Calculated properties

r2SCAN meta-GGA gives GeSi₉C₂ [Cm] (+3% biaxial strain in the (010) plane) a longest distance from C to its first shell of neighbours of 2.078 Å and a strain normal to the (010) plane of -1.503 %.
DFT (PBE) predicts that Nb2CN [Imm2] (+3% biaxial strain in the (010) plane) has a longest distance from C to its first shell of neighbours of 2.311 Å and a strain normal to the (010) plane of -0.827 %.
rev-vdW-DF2 predicts that GeSn₂C₂ [Imm2] (at 0.5 GPa) has a longest distance from C to its first shell of neighbours of 1.888 Å and a change in volume of -0.853 %.
DFT (PBEsol) predicts that Ti₂Nb₂CN₃ [Pmmm] (-0.5% uniaxial strain along [010]) has a longest distance from C to its first shell of neighbours of 2.145 Å and a mean transverse strain of 0.085 %.
DFT (PBEsol) predicts that W₃MoC₄ [Imm2] (+1.5% uniaxial strain along [100]) has a longest distance from C to its first shell of neighbours of 2.198 Å and a mean transverse strain of -0.328 %.
DFT (PBEsol) gives Nb4CN3 [Imm2] (+2.4% uniaxial strain along [010]) a longest distance from C to its first shell of neighbours of 2.236 Å and a mean transverse strain of -0.392 %.
DFT (PBEsol) gives Zr₆Al₂CO [C2/m] (+1.2% biaxial strain in the (001) plane) a longest distance from C to its first shell of neighbours of 2.292 Å and a strain normal to the (001) plane of -0.800 %.
r2SCAN meta-GGA predicts that Zr5CN4 [C2/m] (+2% biaxial strain in the (100) plane) has a longest distance from C to its first shell of neighbours of 2.321 Å and a strain normal to the (100) plane of -1.213 %.
DFT (PBEsol) predicts that TaMo₂CN₂ [Cm] (+0.8% biaxial strain in the (100) plane) has a longest distance from C to its first shell of neighbours of 2.235 Å and a strain normal to the (100) plane of -0.440 %.
r2SCAN meta-GGA gives Nb₆SiC₂N₃ [Amm2] a longest distance from C to its first shell of neighbours of 2.296 Å.
DFT (PBE) predicts that Si3Ge2C3 [Cmm2] (+0.75% biaxial strain in the (001) plane) has a longest distance from C to its first shell of neighbours of 2.086 Å and a strain normal to the (001) plane of -0.556 %.
r2SCAN meta-GGA gives Ta2W2CN3 [Imm2] (+2.4% uniaxial strain along [100]) a longest distance from C to its first shell of neighbours of 2.236 Å and a mean transverse strain of -0.458 %.
DFT (PBEsol) gives SnSi₆C₃ [Cm] (at 6 GPa) a longest distance from C to its first shell of neighbours of 1.905 Å and a change in volume of -4.133 %.
DFT (PBE) predicts that Ti2NbTa2C5 [C2/m] (+0.75% biaxial strain in the (100) plane) has a longest distance from C to its first shell of neighbours of 2.275 Å and a strain normal to the (100) plane of -0.418 %.
DFT (PBEsol) gives CO₂ [Ima2] (-2% biaxial strain in the (010) plane) a longest distance from C to its first shell of neighbours of 1.403 Å and a strain normal to the (010) plane of 2.681 %.
DFT (PBE) predicts that Ta₃NbC₄ [Cmmm] (-1% uniaxial strain along [010]) has a longest distance from C to its first shell of neighbours of 2.255 Å and a mean transverse strain of 0.142 %.
DFT (PBEsol) gives SiCO₄ [P2] (-3.6% biaxial strain in the (010) plane) a longest distance from C to its first shell of neighbours of 1.426 Å and a strain normal to the (010) plane of 2.765 %.
r2SCAN meta-GGA gives Zr2TaMoC4 [C2/m] (+3% biaxial strain in the (100) plane) a longest distance from C to its first shell of neighbours of 2.358 Å and a strain normal to the (100) plane of -1.836 %.
r2SCAN meta-GGA predicts that TiTa₂NbC₄ [C2/m] (+1% uniaxial strain along [100]) has a longest distance from C to its first shell of neighbours of 2.249 Å and a mean transverse strain of -0.227 %.
DFT (PBE) predicts that Hf₂Ta₃WC₆ [C2] (+2% uniaxial strain along [100]) has a longest distance from C to its first shell of neighbours of 2.293 Å and a mean transverse strain of -0.467 %.
DFT-LDA predicts that GeSi₃C₃Sn [Pm] (at 5 GPa) has a longest distance from C to its first shell of neighbours of 1.926 Å and a change in volume of -3.097 %.
r2SCAN meta-GGA predicts that GeC [Pm] (+1% uniaxial strain along [100]) has a longest distance from C to its first shell of neighbours of 1.992 Å and a mean transverse strain of -0.123 %.
DFT (PBEsol) predicts that CHfSiO₆ [P1] (+3% biaxial strain in the (100) plane) (remark: doubtful) has a longest distance from C to its first shell of neighbours of 1.530 Å.
DFT (PBEsol) predicts that CrTiCN [Cm] (at 3 GPa) has a longest distance from C to its first shell of neighbours of 2.104 Å and a change in volume of -1.060 %.